Calculated properties

Task: estimate the ωB97M-V//r2SCAN+rVV10 result for the etch step (*O)3Si(OH) + HF(g) + H2O(g) → (*O)2SiF(OH) + *OH + H2O(g) (HF breaking the Si-O back bond, with H2O as the proton's relay) on a-SiO₂ surface, OH coverage 4.1 nm⁻² (at a site where one Si atom starts bonded to O at 1.59, O at 1.61, O at 1.64, O at 1.65 Å, 1.45 nm² cell) (remark: not checked against measurements; a better way to the gas may need less; one patch of a glass that a learned potential made; one site of one small amorphous model; the surface is metastable, as it has a lower form).
Answer: desorption energy (E_des) of the gas-phase product 0.74 eV